compound, space group, theory, result
CsBa₂Cr₂F₁₁, No. 139, r²SCAN+U, 2p orbital population per F atom (occupied states) 5.7; occupied F 2p band center relative to the valence band maximum -3.41 eV
Ti₂Ni₂Pd₂InAl, No. 115, r²SCAN, "5s orbital population per In atom (occupied states) 1.2; indium 5s band centre (filled states only, Fermi level at zero) -6.69 eV; 5p orbital population per In atom (occupied states) 2.7; indium 5p band centre (filled states only, Fermi level at zero) -3.27 eV; 3p orbital population per Al atom (occupied states) 2.6; aluminum 3p band centre (filled states only, Fermi level at zero) -3.47 eV"
Sn₂(SO₄)F₂·H₂O, No. 14, r²SCAN+rVV10, 3p orbital population per S atom (occupied states) 1.2; occupied S 3p band center relative to the valence band maximum -7.04 eV; 2p orbital population per O atom (occupied states) 4.9; occupied O 2p band center relative to the valence band maximum -4.16 eV; 2p orbital population per F atom (occupied states) 5.6; occupied F 2p band center relative to the valence band maximum -4.32 eV
Na3SmMn3O3(AsO4)3, P63/m, r²SCAN+U, 5d orbital population per Sm atom (occupied states) 1.1; occupied Sm 5d band center relative to the valence band maximum -4.31 eV; 3d orbital population per Mn atom (occupied states) 4.9; occupied Mn 3d band center relative to the valence band maximum -3.62 eV; 4s orbital population per As atom (occupied states) 0.5; occupied As 4s band center relative to the valence band maximum -9.71 eV
BiCuMo₂O₈, No. 1, r²SCAN, 6s orbital population per Bi atom (occupied states) 1.8; occupied Bi 6s band center relative to the valence band maximum -9.55 eV; 6p orbital population per Bi atom (occupied states) 1.1; occupied Bi 6p band center relative to the valence band maximum -5.85 eV; 3d orbital population per Cu atom (occupied states) 9.6; occupied Cu 3d band center relative to the valence band maximum -0.91 eV
Sc2Ru3Cu, R-3m, r²SCAN, "3d orbital population per Sc atom (occupied states) 1.8; scandium 3d band centre (filled states only, Fermi level at zero) -2.18 eV; 4d orbital population per Ru atom (occupied states) 7.4; ruthenium 4d band centre (filled states only, Fermi level at zero) -2.77 eV; 3d orbital population per Cu atom (occupied states) 9.6; copper 3d band centre (filled states only, Fermi level at zero) -3.58 eV"
Ba₆RhO₂, No. 12, r²SCAN+rVV10, "5p orbital population per Ba atom (occupied states) 5.9; barium 5p band centre (filled states only, Fermi level at zero) -13.91 eV; 4d orbital population per Rh atom (occupied states) 9.1; rhodium 4d band centre (filled states only, Fermi level at zero) -1.63 eV; 2p orbital population per O atom (occupied states) 5.3; oxygen 2p band centre (filled states only, Fermi level at zero) -3.49 eV"
Nb₂Rh₄Zn₃, No. 12, r²SCAN, "4d orbital population per Nb atom (occupied states) 4.3; niobium 4d band centre (filled states only, Fermi level at zero) -3.03 eV; 4d orbital population per Rh atom (occupied states) 8.4; rhodium 4d band centre (filled states only, Fermi level at zero) -2.90 eV; 3d orbital population per Zn atom (occupied states) 9.9; zinc 3d band centre (filled states only, Fermi level at zero) -7.43 eV"
BaIn₂Sn₂, No. 139, r²SCAN, "5s orbital population per Sn atom (occupied states) 1.5; tin 5s band centre (filled states only, Fermi level at zero) -7.21 eV; 5p orbital population per Sn atom (occupied states) 2.9; tin 5p band centre (filled states only, Fermi level at zero) -2.90 eV"
YMg4, I4/m, r²SCAN, "4d orbital population per Y atom (occupied states) 3.0; yttrium 4d band centre (filled states only, Fermi level at zero) -1.34 eV"
PdGe2, Pnnm, r²SCAN, "4d orbital population per Pd atom (occupied states) 9.2; palladium 4d band centre (filled states only, Fermi level at zero) -3.83 eV; 4s orbital population per Ge atom (occupied states) 1.5; germanium 4s band centre (filled states only, Fermi level at zero) -8.27 eV; 4p orbital population per Ge atom (occupied states) 2.5; germanium 4p band centre (filled states only, Fermi level at zero) -3.32 eV"
Mg₂Rh₅SiB₂, No. 127, r²SCAN, "4d orbital population per Rh atom (occupied states) 8.4; rhodium 4d band centre (filled states only, Fermi level at zero) -3.29 eV; 3p orbital population per Si atom (occupied states) 2.8; silicon 3p band centre (filled states only, Fermi level at zero) -4.66 eV; 2p orbital population per B atom (occupied states) 2.5; boron 2p band centre (filled states only, Fermi level at zero) -4.85 eV"